Simulation summary

| crystal | space group | case | method | result |
|---|---|---|---|---|
| tetragonal VLaO4 | - | Ce substitutional on vanadium, sublattice concentration 1/6 | GGA-PBEsol | length of lattice vector a 7.443 Å; c-axis lattice parameter 6.655 Å; average distance from the dopant site to its 4 nearest neighbors 2.018 Å; relative variation of the volume per atom 2.868 % |
| InGa2Al5P8 | Pm | - | r²SCAN | length of lattice vector a 6.410 Å; lattice parameter b 3.893 Å; c-axis lattice parameter 13.52 Å |
| monoclinic InBiNa2Se4 | P2/m, #10 | - | r²SCAN | length of lattice vector a 7.121 Å; lattice parameter b 4.098 Å; c-axis lattice parameter 7.400 Å |
| monoclinic ordered Sn0.6Ge0.4 | Cm, #8 | In substitutional on Ge (next to 3 Ge and 1 Sn), sublattice concentration 1/12 | r²SCAN | length of lattice vector a 14.68 Å; lattice parameter b 4.391 Å; c-axis lattice parameter 10.80 Å; average distance from the dopant site to its 4 nearest neighbors 2.696 Å; relative variation of the volume per atom 1.222 % |